Calculated properties

Calculations on a surface P atom (bonded to 3 In, and to F of the adsorbate; 0.4 Å below the adsorbate-free surface's top heavy atom) beside reacted F2 (split into F (on P) and F (on In)) on pristine InP (110) facet (0.68 nm⁻² coverage) with r2SCAN+rVV10 (remark: other products may be lower) yield a min. P-In bond distance of 2.56 Å, a longest P-In bond distance of 2.65 Å and a P–F(ads) bond length of 1.62 Å.